{"formula": "Ge3 Sc4", "sg": "I-43d", "case": "Si_{Ge} center, 1 out of 12", "xc": "DFT-r2SCAN", "substitution energy E_sub [eV]": 0.37}
{"formula": "Ag2ZnSnS4", "sg": "I-42m", "case": "Mn substituting for Ag, 1 in 8", "xc": "r2SCAN+rVV10", "remark": "doubtful: it includes the strain energy of another functional's geometry", "substitution energy E_sub [eV]": -0.87}
{"formula": "PbSn2ZnS4", "sg": "P1", "case": "Ga substituting for Zn, 1 in 4", "xc": "DFT-HSE06", "remark": "doubtful: it includes the strain energy of another functional's geometry", "substitution energy E_sub [eV]": 0.99}
{"formula": "rubidium silver bismuth chloride", "sg": "I4/m", "case": "S_{Cl} center (4-fold site), 1 out of 18", "xc": "DFT (LDA)", "substitution energy E_sub [eV]": 2.17}
{"formula": "B1 Li1 O3 Sr1", "sg": "P2_1/c", "case": "Ge_{B} center, 1 out of 4", "xc": "DFT-HSE06", "substitution energy E_sub [eV]": 4.83}
{"formula": "trichromium silicide", "sg": "Pm-3n", "case": "Co_{Cr} center, 1 out of 24", "xc": "DFT-r2SCAN", "substitution energy E_sub [eV]": 0.70}
{"formula": "Co1 Rh4 V4", "sg": "I4/mmm", "case": "Cu_{Rh} center, 1 out of 12", "xc": "r2SCAN+SOC", "remark": "doubtful: it includes the strain energy of another functional's geometry", "substitution energy E_sub [eV]": 1.03}
{"formula": "Pt1 Ta4", "sg": "I4/m", "case": "Ni_{Pt} center, 1 out of 5", "xc": "DFT-PBEsol", "substitution energy E_sub [eV]": 1.46}
{"formula": "Hf2 O8 Ti1 W1", "sg": "Pm", "case": "Cl_{O} center (site 6 of 8), 1 out of 16", "xc": "BEEF-vdW", "remark": "doubtful: it includes the strain energy of another functional's geometry", "substitution energy E_sub [eV]": 3.08}
{"formula": "ordered W0.5Mo0.5S1.5Se0.5", "case": "Br_{Se} center in a sheet, 1 out of 6", "xc": "DFT-HSE06", "remark": "doubtful", "substitution energy E_sub [eV]": 1.77}
{"formula": "SC16 gallium monoarsenide", "sg": "Pa-3", "case": "Ge_{As} center, 1 out of 16", "xc": "DFT-PBEsol", "substitution energy E_sub [eV]": 0.72}
{"formula": "C2 In1 Zn1 Zr4", "sg": "P-6m2", "case": "Ga_{Zn} center, 1 out of 4", "xc": "r2SCAN+SOC", "substitution energy E_sub [eV]": -1.00}
{"formula": "tetragonal scheelite bismuth vanadium tetraoxide", "case": "Co_{Bi} center, 1 out of 4", "xc": "DFT-PBEsol", "substitution energy E_sub [eV]": 3.66}
{"formula": "B1 Pt3", "sg": "P6_322", "case": "Se_{B} center, 1 out of 6", "xc": "PET-OMat-S (machine-learned potential)", "substitution energy E_sub [eV]": 1.74}
{"formula": "Cs1 Sb1 Sn1", "sg": "P3m1", "case": "Bi_{Sb} center, 1 out of 9", "xc": "MACE-MPA-0 (machine-learned potential)", "substitution energy E_sub [eV]": 0.19}
{"formula": "I5 In4 Tl1", "sg": "C2/m", "case": "Cd_{In} center (site 2 of 2), 1 out of 12", "xc": "DFT-HSE06", "remark": "doubtful: it includes the strain energy of another functional's geometry", "substitution energy E_sub [eV]": 0.91}
{"formula": "HfZr3O8", "sg": "I-42m", "case": "Ta substituting for Zr (site 2 of 2), 1 in 12", "xc": "DFT-PBEsol", "substitution energy E_sub [eV]": 3.41}
{"formula": "Hf3 S5 Te1", "sg": "P3m1", "case": "Sb_{Te} center, 1 out of 4", "xc": "OFR2", "remark": "doubtful: it includes the strain energy of another functional's geometry", "substitution energy E_sub [eV]": 1.23}
{"formula": "As1 Cu3 S4", "sg": "P-43m", "case": "Co_{Cu} center, 1 out of 12", "xc": "SevenNet-l3i5 (machine-learned potential)", "substitution energy E_sub [eV]": -0.11}
{"formula": "ThSi2-type yttrium disilicide", "case": "Sb_{Si} center, 1 out of 36", "xc": "OFR2", "remark": "doubtful: it includes the strain energy of another functional's geometry", "substitution energy E_sub [eV]": 1.06}
{"formula": "Ca6 O8 Pt1", "sg": "Fm-3m", "case": "S_{O} center (6-fold site), 1 out of 32", "xc": "DFT-PBEsol", "substitution energy E_sub [eV]": 4.01}
{"formula": "cobalt distannide", "sg": "I4/mcm", "case": "Bi_{Co} center, 1 out of 8", "xc": "MACE-MPA-0 (machine-learned potential)", "substitution energy E_sub [eV]": 2.34}
{"formula": "P2 S4 Zr5", "sg": "R-3m", "case": "Se_{P} center, 1 out of 6", "xc": "DFT (LDA)", "remark": "doubtful: it includes the strain energy of another functional's geometry", "substitution energy E_sub [eV]": 0.55}
{"formula": "L10 CoPt", "sg": "P4/mmm", "case": "Sb substituting for Co, 1 in 16", "xc": "DFT-PBEsol", "substitution energy E_sub [eV]": 0.04}
{"formula": "LiScRhSb", "sg": "F-43m", "case": "Ni substituting for Rh, 1 in 8", "xc": "MS0", "remark": "doubtful: it includes the strain energy of another functional's geometry", "substitution energy E_sub [eV]": 1.90}
{"formula": "Hf1 K3 O9 Ta2", "sg": "P-3m1", "case": "W_{Ta} center, 1 out of 6", "xc": "optB88-vdW", "remark": "doubtful: it includes the strain energy of another functional's geometry", "substitution energy E_sub [eV]": 0.66}
{"formula": "Ca4 Ir1 O6", "sg": "R-3c", "case": "In_{Ir} center, 1 out of 4", "xc": "DFT-r2SCAN", "substitution energy E_sub [eV]": -1.34}
{"formula": "ordered Ga0.5Al0.5As", "sg": "P-3m1", "case": "Si_{Ga} center, 1 out of 9", "xc": "DFT-r2SCAN", "substitution energy E_sub [eV]": 0.57}
{"formula": "ordered YOBr0.5I0.5", "sg": "P4mm", "case": "Te_{Br} center, 1 out of 4", "xc": "SCAN+rVV10", "remark": "doubtful: it includes the strain energy of another functional's geometry", "substitution energy E_sub [eV]": 3.05}
{"formula": "Fr5CuO2Po", "sg": "P4/mmm", "case": "Sb substituting for Po, 1 in 4", "xc": "DFT-r2SCAN", "substitution energy E_sub [eV]": 2.05}
{"formula": "Y3AlO", "sg": "Pm-3m", "case": "La substituting for Y, 1 in 24", "xc": "DFT-HSE06", "substitution energy E_sub [eV]": 0.10}
{"formula": "A15 V3Al", "case": "In_{Al} center, 1 out of 8", "xc": "TPSS", "remark": "doubtful: it includes the strain energy of another functional's geometry", "substitution energy E_sub [eV]": 0.94}